Simulation summary

## BN (space group F-43m), Cr on B's site, charge -1, spin 2, about Cs symmetry, nucleus: B with 4 N at 1.50 to 1.58 Å, 2.61 Å from the atom with the most spin
HSE06 results
¹¹B quadrupolar coupling constant C_Q: -0.53 MHz
η: 0.38
spin-up minus spin-down electron count in the atom's Voronoi cell: 0.026 electrons
site-projected net spin of s character (PAW sphere): 0.003 electrons
PAW-sphere p spin population of the atom: 0.006 electrons